First-principles data

1. trigonal Ga4TeSe2S (P3m1), phosphorus atom occupying a selenium lattice site (site 1 of 2), substituted fraction x = 1/8: PBEsol+D3(BJ) (remark: doubtful: it includes the strain energy of another functional's geometry) substitution energy 1.29 eV
2. rhombohedral Sn3Si5 (R3m), indium atom occupying a tin lattice site (site 1 of 3), substituted fraction x = 1/12: WC (remark: doubtful: it includes the strain energy of another functional's geometry) substitution energy 0.52 eV